r²SCAN predicts that Ni$_5$Te in No. 12 has a NN Ni–Ni separation of 2.45 angstrom and a shortest Ni–Te distance of 2.53 angstrom.